Calculated properties

Q: What does PET-OMat-S+D3(BJ) (machine-learned potential) give for Ga₅InP₅As (space group P3m1)?
A: The shear modulus (Hill average) is 42.38 GPa, the Young's modulus (Hill average) is 107.0 GPa, the elastic constant C11 is 138.5 GPa, the elastic constant C12 is 46.32 GPa, the elastic constant C13 is 38.19 GPa and the elastic constant C33 is 155.4 GPa.